First-principles data

According to rev-vdW-DF2, intermetallic Pd5In (space group R32) has a mean density of states in a window of roughly ±0.4 eV centred on E_F of 1.019 states/eV per atom.

At the WC level, neutral palladium on the silver site (Pd_Ag) in intermetallic CaPd2Ag4 (space group I4/mmm) (28-atom simulation cell) shows a mean density of states in a window of roughly ±0.4 eV centred on E_F of 0.372 states/eV per atom.

At the LDA level, the (010) surface of sodium copper fluoride (Na2CuF4) (space group P21/c) (13.8 Å thick film) shows a highest spin magnetic moment among all atomic sites of 0.658 Bohr magnetons.

At the mBEEF level, the (001) surface of yttrium zinc germanide (YZn2Ge2) (space group Cmcm) (7.9 Å thick film) shows a WF of 4.0 eV.

At the HISS level, Zn substituting for Pt in L12 MnPt3 (space group Pm-3m) (1 in 24) (remark: doubtful) shows a total spin magnetic moment of the cell of 41.12 Bohr magnetons.

At the r2SCAN level, the (100) surface of intermetallic Zr6MoAg (space group C2/m) (9.3 Å thick film) shows a mean density of states in a window of roughly ±0.2 eV centred on E_F of 0.964 states/eV per atom.

At the r2SCAN level, a neutral arsenic interstitial (As_i) in uranium nickel arsenide (UNiAs2) (space group P4/nmm) (32-atom simulation cell) shows a mean density of states in a window of roughly ±0.4 eV centred on E_F of 0.862 states/eV per atom, an electron spin polarization in an energy window around E_F of -2.05 %, a total spin magnetic moment of the cell of 1.086 Bohr magnetons and a highest spin magnetic moment among all atomic sites of 2.112 Bohr magnetons.

At the HSE06 level, Mo15Si2Sb10 (space group C2/m) (well-separated dopants) (remark: doubtful: it includes the strain energy of another functional's geometry) shows a pair binding energy (negative = bound) of -0.149 eV.